First-principles data

Crystal, Space group, Case, Theory, Remark, Result
V₄Ni₄Mg₇O₁₇, "P-1, no. 2", -, HSE06, -, max. atomic moment 1.70 μB; ferromagnetic stabilization energy relative to the lowest competing magnetic order -20.1 meV per magnetic atom
Tl₂Nb₄C₃, "P-3m1, no. 164", -, r2SCAN+rVV10, -, V/N 14.9 Å^3/atom
GeSi₂O₆(011), "Pbcn, no. 60", against: GaAs, "HSE06, as a correction to r2SCAN+rVV10", about 0.8 eV less on a face of like energy, IP_HSE06 8.80 eV; electron affinity χ calculated with HSE06 2.81 eV
WMgLaTlO₆, "P2₁/m, no. 11", -, HSE06, -, V/N 12.9 Å^3/atom
Cu2GeSe2S, Imm2, -, r²SCAN, -, enthalpy of formation -0.31 eV per atom
GaNi₂Ac₂, "Immm, no. 71", -, r²SCAN, -, bulk elastic modulus 58 GPa
Fe₁₂Na₁₂Te₇SeO₄₈, "R-3, no. 148", -, r2SCAN+rVV10, -, bulk elastic modulus 104 GPa
Bi₂Hf, "I4/mmm, no. 139", -, r2SCAN+rVV10, -, enthalpy of formation -0.13 eV per atom
Ti₂Sc₂Ba₅O₁₁F₂, "I4/mmm, no. 139", -, r²SCAN, -, V/N 14.4 Å^3/atom
BeNi₂Ge, "Fm-3m, no. 225", -, r²SCAN, -, V/N 10.5 Å^3/atom
CoMn, "P4/mmm, no. 123", -, PBEsol, -, magnetic moment 0.00 μB per atom
IrTiLa₂O₆(011), "P2₁/c, no. 14", -, r²SCAN, -, surface energy 0.62 J/m^2
HfNi3Cu2, R3m, "(11-20) surface, no spin", r²SCAN, -, surface energy 2.28 J/m^2
Be₂AsBr, "Pna2₁, no. 33", -, r2SCAN+rVV10, -, V/N 18.5 Å^3/atom
Sn₃Al₂Cd₃As₈(101), "P-42m, no. 111", -, r2SCAN+rVV10, may be polar, surface energy 0.75 J/m^2
orpiment (As₂S₃), -, As antisite on the S site, "the study of a defect (r2SCAN+rVV10, along one configuration coordinate)", -, FWHM of the defect emission band at room temperature 0.28 eV; total Huang-Rhys (HR) factor of the defect centre 9.8
Au₂Fe₃, "I4/mmm, no. 139", -, r²SCAN, -, magnetic moment 1.75 μB per atom
Sc4Mg11Si, P21/m, -, r²SCAN, -, max. atomic moment 0.37 μB; Js 0.00 T; absolute value of the spin polarization at EF 0.00 %; ferromagnetic stabilization energy relative to the lowest competing magnetic order -41.2 meV per magnetic atom
Sn₃TiO₅, "Pmc2₁, no. 26", -, HSEsol, -, magnetic moment 0.00 μB per atom
ScTi2Mo2Ru2, R-3m, -, r²SCAN, -, magnetic moment 0.00 μB per atom
SnNi₄Sc(111), "F-43m, no. 216", "alternative slab cut, spin polarization off", r²SCAN, -, surface energy 1.79 J/m^2
RuReMo₂NbTi₂, "Pnma, no. 62", -, r²SCAN, -, shear elastic modulus 117 GPa; Young's modulus 300 GPa
WBa₃Rb₅Sb₃O₁₆, "P1, no. 1", -, HSE06, -, "calculated smallest direct band-gap energy Eg,dir 4.81 eV; calculated Eg^SOC 4.81 eV"
ordered ZrSe₀.₇₅S₁.₂₅, "R3m, no. 160", -, r2SCAN+rVV10, -, crystal density 4.32 g cm⁻³; energy relative to competing phases 13 meV per atom; cohesive energy per atom 5.65 eV per atom